Within r²SCAN, Ba2InAlO5 (P63/mmc, no. 194) is found to have a calculated E_P at the smallest direct gap of 0.59 eV.

Within r2SCAN+rVV10, HgSiSe3 (C2221, no. 20) is found to have a calculated E_P at the smallest direct gap of 3.06 eV and a calculated energy of the absorption threshold above the fundamental gap of 0.24 eV.

Ga4Se3S (Pm) was studied in r²SCAN, where its calculated E_P at the smallest direct gap equals 0.82 eV and its calculated energy of the absorption threshold above the fundamental gap equals 0.68 eV.

Within r2SCAN+rVV10, CsSnSb (P63mc, no. 186) is found to have a calculated E_P at the smallest direct gap of 1.40 eV and a calculated energy of the absorption threshold above the fundamental gap of 0.28 eV.

W4P4Se5S6 (P3, no. 143) was studied in r2SCAN+rVV10, where its calculated E_P at the smallest direct gap equals 2.77 eV.

RbSnBr3 (R3c, no. 161) was studied in r2SCAN+rVV10, where its calculated E_P at the smallest direct gap equals 4.31 eV.

PaBO4 (I41/amd) was studied in r²SCAN, where its calculated E_P at the smallest direct gap equals 0.00 eV.

Within r2SCAN+rVV10, Ba3SrTa2O9 (P63/m) (gap: HSE06, wavelength: 589, thickness: 500) is found to have a calculated E_P at the smallest direct gap of 0.00 eV.